DFT results

Compound, Case, Functional, Remark, E_th for ejection of Hf as HfCl₂O [eV]
"hydroxylated monoclinic HfO2(001), with 7.6 bridging OH per nm², then modified (OH replaced by Cl: 5.7 per nm²)", "recoil ejection of HfCl from the surface, kick along the outward normal to the group HfCl as a whole with ligands that it shared with its neighbours, which has 4 Hf-O, 1 Hf-Cl and 1 Cl-Hf bonds to the surface and whose Hf lies 2.52 Å below the highest atom, 1.06 nm² cell at 0 K", r2SCAN molecular dynamics, "not checked against measurements; may be off, as the trajectory didn't conserve energy well; it passes close to another atom; the threshold for a recoil of one of its atoms alone could be quite different", 13.4